Al15Cd4GeAs16S4 in R3m, rhombohedral; HSEsol (remark: doubtful); calculated widest gap near the Fermi level: 1.082 eV; largest spin moment on one atom: 0.026 μB
cotunnite HfO2; DD-r²SCANH; calculated widest gap near the Fermi level: 5.500 eV; calculated gap between filled and empty levels: 5.500 eV; vs observed: HfO2 (phase not stated): band gap = 5.9 eV
SnSi7C8 in C2, monoclinic, Ge_C (site 1 of 4), 1-in-24 replacement; HSE06 (remark: doubtful: the cell isn't fully relaxed); calculated widest gap near the Fermi level: 1.605 eV; calculated gap between filled and empty levels: 1.605 eV
beta-FeSi2; r²SCAN+rVV10; calculated widest gap near the Fermi level: 0.972 eV; calculated gap between filled and empty levels: 0.972 eV; vs observed: band gap = 0.87 eV (β, orthorhombic, 298 K, direct)
Tl2RbCsI4 in P2/m, monoclinic, K_Cs, 1-in-4 replacement; r²SCAN; calculated widest gap near the Fermi level: 3.395 eV; calculated gap between filled and empty levels: 3.395 eV
MgMn2P2O8F2 in P-1; DD-RSH-CAM; calculated widest gap near the Fermi level: 5.405 eV; calculated gap between filled and empty levels: 5.405 eV; largest spin moment on one atom: 3.638 μB
InGa3As4 in P3m1, neutral In vacancy, 32-atom cell; r²SCAN+D3(BJ) (remark: doubtful); calculated widest gap near the Fermi level: 0.390 eV; vs observed: In0.25Ga0.75As (alloy, F-43m): band gap = 1.18 eV (film, strained on GaAs, optical measurement)
alpha-Ge3N4; LDA; calculated widest gap near the Fermi level: 2.349 eV; calculated gap between filled and empty levels: 2.349 eV
wolframite-type VInO4, Sc_V, 1-in-4 replacement; HSE06; calculated widest gap near the Fermi level: 2.745 eV; calculated gap between filled and empty levels: 2.745 eV; net spin moment of the cell: 2 μB; largest spin moment on one atom: 0.577 μB
Ga2Os in Fddd, orthorhombic, Cd_Ga, 1-in-24 replacement; PBEsol; calculated widest gap near the Fermi level: 0.597 eV; calculated gap between filled and empty levels: 0.000 eV
alpha-SnS in Pnma, Cd substituting for Sn, 1 in 16; HSE06; calculated widest gap near the Fermi level: 1.427 eV; calculated gap between filled and empty levels: 1.427 eV; vs observed: undoped SnS (orthorhombic, Pnma): band gap = 1.08 eV
TiSe2O6 in R3, rhombohedral; rVV10; calculated widest gap near the Fermi level: 2.234 eV; calculated gap between filled and empty levels: 2.234 eV